{"formula": "ScZr₆Rh₂", "sg": "C2/m", "xc": "DFT-r2SCAN", "average volume of scandium atoms by Bader partitioning [Å^3]": 12.4, "average volume of zirconium atoms by Bader partitioning [Å^3]": 19.9, "average volume of rhodium atoms by Bader partitioning [Å^3]": 26.9}